Simulation summary

## BiGaS$_{3}$ (P2$_{1}$/m, monoclinic)
r2SCAN results
remark: doubtful: two programs disagree under PBEsol
volume: 26.6 Å³/atom